compound  system  functional  remark  ε(+3/+2) − E_VBM (monoclinic HfO2) [eV]  ε(+2/+1) − E_VBM (monoclinic HfO2) [eV]
O vacancy with added N near the interface of monoclinic HfO2(001) on amorphous SiO2  0.8 Å into the monoclinic HfO2 from interface 2  r2SCAN  one site in one model; includes a wider rearrangement of the stack; the same calculation in HSE06 missed its lab check  0.95  1.60